{"compound": "amorphous Si3N4 with 4.3 NH2 and 4.3 NH per nm²", "system": "S atom (in CH3O3S; bonded to 3 O and C) of reacted MeSO3H (split into CH3O3S (on Si) and H (on N)), coverage 0.86 per nm²", "method": "r2SCAN+rVV10", "remark": "one small patch, and a learned potential made the glass; the surface is metastable, as it has a lower form; other products may be lower", "shortest S-O bond distance [Å]": 1.43, "maximum S–O bond length [Å]": 1.56, "r(S-C) [Å]": 1.77, "height h above the top non-H atom of the adsorbate-free slab [Å]": 1.2}
{"compound": "reaction TiCp(NH)* → Ti(NH)* + (Cp)* on N/Ti-terminated TiN(100)", "method": "r2SCAN+rVV10//rev-vdW-DF2", "remark": "the same calculation in rev-vdW-DF2 missed its lab check; may include the slab's own magnetism; the top lies below the separated reactants or products", "intrinsic activation energy of the surface step, from the adsorbed reactant [eV]": 2.09}
{"compound": "gas-phase ligand exchange Cu(dmap)2 + BH3 → CuH(dmap) + BH2OCH(CH2N(CH3)2)(CH3)", "system": "dmap: 1-dimethylamino-2-propoxide", "method": "PW6B95-D3(BJ)//ωB97X-D3(BJ)", "remark": "not checked against measurements", "reaction enthalpy ΔHr (298 K) [kJ/mol]": -55.8}
{"compound": "interface between fcc Al(111) and MoSi2(110) (space group C11b)", "system": "written bottom/top, 7:3 surface unit cells matched, mismatch strain up to 2.5%, each crystal twisted by 19° from the previous one (close-packed rows)", "method": "RPBE", "remark": "the same calculation in r2SCAN missed its lab check; an idealized interface", "work of adhesion between bottom Al and top MoSi2 [J/m²]": 1.99}
{"compound": "PdSrSi", "space_group": "P213, No. 198", "system": "DFT-r2SCAN optimised crystal structure", "method": "r2SCAN + SOC + Boltzmann transport with a constant mean free path", "remark": "the same calculation in r2SCAN missed its lab check", "Hall carrier density at 295 K from the absolute value of the average Hall coefficient [×10²² cm⁻³]": 0.544, "μH(295 K) per nm of mean free path [cm² V⁻¹ s⁻¹]": 2.77}
{"compound": "InGaZnO4 in the amorphous state", "system": "O atom (bonded to 1 In, 1 Ga and 2 Zn; 2.97 Å from the defect) at an O vacancy holding one H (charge -1; as H on metal; the missing O was bonded to 3 In and 1 Ga; nearest metals Ga at 1.5 Å, Zn at 1.9 Å, Ga at 2.2 Å, Zn at 3.2 Å and Ga at 3.3 Å)", "method": "r2SCAN", "remark": "such values missed their lab check; a learned potential made the glass; metals trap two of the electrons, and in HSE06 such forms are almost never as stable as charge +1", "C_Q (e²qQ/h) of ¹⁷O [MHz]": -2.54, "quadrupole asymmetry parameter η": 0.85}
{"compound": "hcp Ru(0001) / about 10 Å of melt-quenched TaN / hcp Ru(0001) junction", "system": "mean across 3 small structures, listed from the bottom, parallel close-packed rows", "method": "r2SCAN + Landauer transport", "remark": "this method missed its lab check on sharp joins of pure metals; a learned potential made the glass", "specific resistance (resistance × area) [fΩ m²]": 4.87}
{"compound": "CH3-capped (101) facet of SiO2 in the α-cristobalite phase with 4.9 Si–CH3 bonds per nm²", "system": "reacted WF6 (split into CH3F5W (with CH3 from the slab, with no bond to the surface) and F (on Si)), at a coverage of 0.61/nm²", "method": "r2SCAN on r2SCAN+rVV10 geometries", "remark": "other products may be lower", "vacuum level with the adsorbate relative to that of the adsorbate-free surface [eV]": 0.37}
{"compound": "reaction H2O* + O* → 2 OH* on Si-terminated C54-TiSi2(111)", "method": "harmonic transition-state theory on rev-vdW-DF2", "remark": "this method missed its lab check on barriers", "log₁₀(k1/s⁻¹), forward step, per site with θ = 1 for each adsorbed reactant, T = 200 °C": 12.1, "log₁₀(k1/s⁻¹), forward step, per site with θ = 1 for each adsorbed reactant, T = 300 °C": 12.0, "log₁₀(k1/s⁻¹), forward step, per site with θ = 1 for each adsorbed reactant, T = 400 °C": 11.9, "300 °C reverse rate constant per site at unit coverages, log10(k/s⁻¹)": 10.6}
{"compound": "amorphous HfO2 with 6.7 OH per nm²", "system": "reaction tBuCOOH → O2CtBu* + H* (by O-H scission; tBuCOOH = pivalic acid), 1.19 nm² cell, gas at 10 Pa", "method": "transition-state theory on optB88-vdW//r2SCAN+rVV10", "remark": "r2SCAN+rVV10 missed its lab check on sticking probabilities; a lower path may exist; an unconfirmed saddle; one patch of a glass that a learned potential made; other bonds change too; with estimated vibrations", "lg(k/s⁻¹) for the reaction starting from the adsorbed state, 250 °C": 11.0}
{"compound": "wurtzite AlN with 8.33% Zn and 4.17% Ta on the cation sublattice", "system": "fully relaxed, single Al42Zn4Ta2N48 SQS, single domain", "method": "r2SCAN", "remark": "not checked against measurements", "e33 piezoelectric coefficient [C/m²]": 1.52, "e31 piezoelectric coefficient [C/m²]": -0.55, "e15 piezoelectric coefficient [C/m²]": -0.29, "thin-film piezoelectric stress constant e31,f (clamped) [C/m²]": -1.04}
{"compound": "H_i in a-In-Ga-Zn-O (In:Ga:Zn = 1:3:6)", "method": "HISS", "remark": "a learned potential made the glass; not checked against measurements; some of its traps are shallow in r2SCAN, and may ionise in a larger cell", "σ[E(OH + 2 adjacent trapped e⁻) − E(hydride)] across sites for q = -1 [eV]": 0.48}
{"compound": "Si(100)-(2×1):F with one F per dimer atom", "system": "etch step (*Si)2(*SiF)SiF + MeOH(g) → (*Si)2(*SiF)Si(OCH3) + HF(g) (MeOH replacing F), in-plane cell area of 1.18 nm²", "method": "transition-state theory on HSE06-D3(BJ)//r2SCAN+rVV10", "remark": "r2SCAN+rVV10 missed its lab check on barriers", "log10 of the reaction rate per free site in s⁻¹ from the gas phase at 1 Torr and 25 °C": -5.2, "log10 of the reaction rate per free site in s⁻¹ from the gas phase at 1 Torr and 250 °C": -2.3, "log10 of the reaction rate per free site in s⁻¹ from the gas phase at 1 Torr and 600 °C": -0.7, "log10 of the rate constant in s⁻¹ for reaction from the adsorbed state at 25 °C": -1.2, "log10 of the rate constant in s⁻¹ for reaction from the adsorbed state at 250 °C": 4.6, "log10 of the rate constant in s⁻¹ for reaction from the adsorbed state at 600 °C": 7.6}
{"compound": "Ta on W's site in free-standing monolayer 2H-WS2", "method": "HSE06", "stable charge state at midgap Fermi level [e]": -1, "largest stable q (signed) [e]": 0.00, "q_min (stable charge states) [e]": -1}
{"compound": "an isolated pair of neutral Cs and Hf atoms", "system": "lowest electronic state found, spin-unrestricted", "method": "scalar-relativistic LDA", "remark": "unlike r2SCAN's", "number of spin-up minus spin-down electrons with the atoms 0.5 Å apart": 3, "number of spin-up minus spin-down electrons with the atoms 1.3 Å apart": 1, "number of spin-up minus spin-down electrons with the atoms 1.4 Å apart": 3}
{"compound": "gas-phase dissociative ionization e⁻ + InMe3(C2H4) → InMe2(C2H4)⁺ + CH3 + 2 e⁻", "method": "ωB97M-V//ωB97X-D3(BJ)", "remark": "not checked against measurements", "0 K thermochemical limit for the reaction [eV]": 8.18}
{"compound": "pseudomorphically strained Au thin film on an adsorbate-free W-terminated WC(0001) substrate", "method": "PBEsol", "remark": "the same calculation in r2SCAN+rVV10 missed its lab check on wetting", "energy cost per film atom of growing monolayer 1 from strain-free bulk metal (negative when wetting is favoured) [eV]": -0.75, "per-atom energy of added monolayer 2 with the unstrained bulk metal as zero [eV]": -0.16, "per-atom energy of added monolayer 3 with the unstrained bulk metal as zero [eV]": -0.07, "difference in surface energy between the 1 ML-covered and clean substrate, film atoms referenced to the bulk metal [J/m²]": -1.64, "binding energy per atom of the first monolayer relative to free atoms (positive = bound) [eV]": 4.48}
{"compound": "zinc-blende InP", "system": "vacancy on the In sublattice, charge 0, spin 1/2, about Cs symmetry, nucleus: P with 3 P at 2.25 Å, part of the defect, 5.2 Å from the atom with the most spin", "method": "r2SCAN on HSE06 geometries", "remark": "a lower, rearranged state exists; the state is in doubt; rough, as it's sensitive to the k-mesh; the isotropic part lacks core polarization", "isotropic ³¹P hyperfine coupling constant [MHz]": 2.53, "dipolar ³¹P hyperfine coupling T (A∥ = A_iso + 2T) [MHz]": 0.65}
{"compound": "NiSi", "space_group": "Pnma", "system": "Au on Si's site", "method": "PBEsol on r2SCAN geometries", "remark": "not checked against measurements", "dissolution energy of Au with elemental bulk Au and Si as reference states [eV]": 1.77}
{"compound": "amorphous In-Ga-Zn oxide (In:Ga:Zn = 2:3:1)", "system": "O atom (bonded to 4 In at 2.12 to 2.45 Å), defect-free, quenched sample 2", "method": "r2SCAN", "remark": "such values missed their lab check; a learned potential made the glass", "C_Q (e²qQ/h) of ¹⁷O [MHz]": 2.92, "quadrupole asymmetry parameter η": 0.75}
{"compound": "In2O3 in the amorphous state", "system": "O atom (neighbours In at 2.09 Å (which has 5 O), In at 2.12 Å (5 O), In at 2.23 Å (7 O)), melt-quench model no. 1, without defects, 1 eV smearing, energy calibration from the experimental ZnO peak position", "method": "LAK with a full core hole on r2SCAN geometries", "remark": "not checked against measurements; a learned potential made the glass", "absolute height of the 1st of 4 peaks in the oxygen K-edge absorption spectrum [Mb]": 0.99, "O K-edge XAS peak cross-section (peak 2 of 4) [Mb]": 0.64, "O K-edge XANES peak cross-section (peak 3 of 4) [Mb]": 0.75, "maximum cross-section of the 4th of 4 peaks in the O K-edge absorption spectrum [Mb]": 0.48}
{"compound": "Cu monomer on Mo(110) with a quarter of the first-layer atoms replaced by Ga", "method": "r2SCAN+rVV10", "remark": "the added element's arrangement is assumed", "exchange-reaction energy with a surface atom [eV]": 0.170}
{"compound": "defective BaTiO3 in the perovskite structure with 1 O vacancy and 1 Ti-site Ba per 8 f.u.", "system": "lowest-energy config. found, stress = 0, SG Cm, pseudocubic a ≤ b ≤ c", "method": "PBEsol", "remark": "not checked against measurements; an anion lies between two sites, so this means little; includes local shifts around the defects", "mean Ti polar displacement ⟨ua⟩ [Å]": 0.025, "mean Ti polar displacement along the b axis [Å]": 0.063, "average c-axis polar displacement of titanium atoms [Å]": 0.309}
{"compound": "adsorbate-free GaAs(110)", "system": "reaction AsH3(g) → AsH2* + H* (dissociative adsorption; AsH2 goes to the Ga atom and H to the As atom) at two top atoms that surface each other across a trough (bare Ga and bare As), surface supercell of 1.35 nm²", "method": "RPBE//r2SCAN+rVV10", "remark": "not checked against measurements", "E_ads before reaction (negative = bound) [eV]": -0.03, "energy change on going from the separated reactants to the product [eV]": 0.17}
{"compound": "adsorbate-free Ir (111) facet", "system": "C atom (bonded to 3 H and O) of intact adsorbed MeOH, at a coverage of 0.98/nm²", "method": "r2SCAN ΔSCF on r2SCAN+rVV10 geometries", "remark": "not checked against measurements", "core-level C 1s binding-energy shift (relative to C bonded to 3 H and O in gaseous MeOH, after adding the adsorbate-free surface's work function) [eV]": -0.94, "initial-state part of the C 1s shift (relative to C bonded to 3 H and O in gaseous MeOH, after adding the adsorbate-free surface's work function) [eV]": 1.65, "final-state (screening) part of the C 1s shift (relative to C bonded to 3 H and O in gaseous MeOH, after adding the adsorbate-free surface's work function) [eV]": -2.59}
{"compound": "Mn(EtCp)2 adsorbed on bare Cu(111)", "system": "coverage 0.67 per nm², intact", "method": "r2SCAN+rVV10", "surface deformation energy [eV]": 0.00, "adsorbate preparation energy [eV]": 0.02, "interaction energy of the deformed adsorbate and surface [eV]": -1.26, "dispersion component of the adsorption energy from the nonlocal correlation functional [eV]": -0.70}
{"compound": "the reaction CH2CCH2* + O* → CH2CCH* + OH* on Ru(10-11)", "method": "RPBE//rev-vdW-DF2", "remark": "not checked against measurements", "ΔEr (each adsorbed species calculated separately) [eV]": 0.12}
{"compound": "β-Ga2O3 (C2/m) with F on 1.67% of the O sites (9.5×10²⁰ cm⁻³)", "system": "periodic array of neutral dopants, site beside 3 Ga (1 of them tetrahedral), at the undoped r2SCAN lattice, site symmetry m, no spin-orbit coupling", "method": "HSE06 on r2SCAN geometries", "remark": "this method missed its lab check; another form is close in energy, and other methods may prefer it", "computed ΔEg on doping (host-like band edges) [eV]": -0.155}
{"compound": "dissociation of [Sn(NH3)(H2O)5]²⁺ into [Sn(NH3)(OH)(H2O)3]⁺, H2O and H⁺ in water", "method": "DLPNO-CCSD(T)/CBS//B3LYP-D4 plus ωB97M-V/SMD solvation with no outer waters and a literature proton hydration energy", "remark": "the same calculation in ωB97M-V/SMD missed its lab check; the method's mean absolute error on like measurements is 4.4 log units", "pK_a at 25 °C": -0.2}
{"compound": "the reaction CHCHC* → CHCC* + H* on Sc/Si-terminated ScSi(010) (axes c < a < b)", "method": "harmonic transition-state theory on RPBE//rev-vdW-DF2", "remark": "the program warned about an electronic state", "300 °C reverse rate constant per site at unit coverages, log10(k/s⁻¹)": 1.7}
{"compound": "CF3COOH adsorbate on non-crystalline Al2O3 with an areal density of 7.2 OH groups per nm²", "system": "coverage 0.90 per nm², reacted: split into C2O2F3 (on Al) and H (on O), 1 O-H bond opened", "method": "r2SCAN+rVV10", "remark": "not checked against measurements; one small patch, and a learned potential made the glass; the surface is metastable, as it has a lower form; other products may be lower", "reactive chemisorption energy, gas-phase reference (negative = exothermic) [eV]": -1.76}
{"compound": "4H-SiC(0001), with one H on each top Si atom, after replacing 9.2 H per nm² by F", "system": "removal of one surface atom as CF4(g), cell area 0.98 nm²", "method": "r2SCAN+rVV10", "remark": "not checked against measurements; a rebuilt layer, which a real surface needn't reach; an upper bound; on the hexagonally stacked one of this polytype's two terraces", "energy required for removal at the least strongly held site found, any ligands being taken from the surface [eV]": 15.41}